First-principles data

When tetragonal RbAgTe [P4/nmm] is calculated with r2SCAN+rVV10, with polar phonons by Feynman's polaron, the effective mass of the large electron polaron is 0.201 m_0.